Within GGA-PBEsol, Pd5Pt2Fe2 (space group C2/m, monoclinic) ((010)-layered antiferromagnetic order) is found to have a mass density of 13.52 g/cm^3 and an average nearest-neighbor distance ⟨dNN⟩ of 2.661 Å.
Al2Pt2Lu (space group P4/nmm, tetragonal) was studied in GGA-PBEsol, where its mass density equals 11.71 g/cm^3, its average nearest-neighbor distance ⟨dNN⟩ equals 2.584 Å, its lattice parameter a equals 4.052 Å, its lattice constant c equals 10.69 Å and its avg. NN distance at the Lu site (16 neighbors) equals 3.232 Å.
Cu2Ag8Mn (space group C2/m, monoclinic) was studied in r²SCAN, where its mass density equals 9.781 g/cm^3, its average nearest-neighbor distance ⟨dNN⟩ equals 2.748 Å, its lattice parameter a equals 14.36 Å, its unit-cell edge length b equals 4.031 Å, its lattice constant c equals 6.406 Å and its interaxial angle β in the conventional cell equals 106.9 °.
When LuSI (hexagonal) is measured, the density is 5.7 g/cm³ (X-ray density). LuSI (space group R-3m, rhombohedral) was studied in rev-vdW-DF2, where its mass density equals 6.232 g/cm^3, its average nearest-neighbor distance ⟨dNN⟩ equals 2.815 Å, its lattice parameter a equals 4.345 Å, its lattice constant c equals 32.65 Å and its avg. NN distance at the Lu site (4 neighbors) equals 2.661 Å.
Within r²SCAN, Ni3Mg (space group I4/mmm) is found to have a mass density of 7.047 g/cm^3, an average nearest-neighbor distance ⟨dNN⟩ of 2.541 Å, a lattice parameter a of 3.660 Å, a lattice constant c of 7.052 Å and an avg. NN distance at the Ni site (12 neighbors) of 2.556 Å.
Within GGA-PBEsol, ZrAg3Se4 (space group Amm2, orthorhombic) is found to have a mass density of 5.781 g/cm^3 and an average nearest-neighbor distance ⟨dNN⟩ of 2.520 Å.
Ga2Ir2Fe2VZr (space group P-4m2, tetragonal) was studied in GGA-PBEsol, where its mass density equals 11.80 g/cm^3, its average nearest-neighbor distance ⟨dNN⟩ equals 2.568 Å, its lattice parameter a equals 4.147 Å, its lattice constant c equals 6.362 Å and its avg. NN distance at the V site (8 neighbors) equals 2.536 Å.
Cd2Pb3S2Te3 (space group Cm, monoclinic) was studied in GGA-PBEsol, where its mass density equals 7.760 g/cm^3, its average nearest-neighbor distance ⟨dNN⟩ equals 2.880 Å, its lattice parameter a equals 14.43 Å, its unit-cell edge length b equals 4.268 Å, its lattice constant c equals 10.36 Å and its interaxial angle β in the conventional cell equals 119.8 °.
Within r²SCAN, Pb2MnNSb (space group P4/mmm) (remark: not the ground state) is found to have a mass density of 8.707 g/cm^3, an average nearest-neighbor distance ⟨dNN⟩ of 2.535 Å, a lattice parameter a of 5.465 Å, a lattice constant c of 3.865 Å and an avg. NN distance at the Mn site (2 neighbors) of 1.932 Å.
MoTa2S2Se4 (space group P3m1, trigonal) was studied in r2SCAN+rVV10, where its mass density equals 7.194 g/cm^3, its average nearest-neighbor distance ⟨dNN⟩ equals 2.535 Å, its lattice parameter a equals 3.364 Å, its lattice constant c equals 19.74 Å and its avg. NN distance at the Ta site (6 neighbors) equals 2.576 Å.
ordered Mg0.5Hg0.5MnTe2 (space group R3m, rhombohedral) was studied in HSE (remark: not the ground state), where its mass density equals 5.200 g/cm^3, its average nearest-neighbor distance ⟨dNN⟩ equals 2.789 Å, its lattice parameter a equals 4.580 Å, its lattice constant c equals 44.56 Å and its avg. NN distance at the Mn site (4 neighbors) equals 2.783 Å.
Measurements on HgCs (KHg type, triclinic, P-1) find a density of 5.91 g/cm³. HgCs (space group Pm-3m, cubic) was studied in r²SCAN, where its mass density equals 5.989 g/cm^3, its average nearest-neighbor distance ⟨dNN⟩ equals 3.916 Å, its lattice parameter a equals 4.522 Å and its min. NN distance for Hg equals 3.916 Å.